HSE06 predicts that CuAu-type CuGaS2 has a density ρ of 4.336 g cm⁻³, an average nearest-neighbor distance of 2.305 Å, a lattice parameter a of 3.728 Å, a lattice constant c of 5.440 Å and an average distance from the S site to its 4 nearest neighbors of 2.307 Å. When CuGaS2 (gallite, I-42d) is measured, the density is 4.36 g/cm³.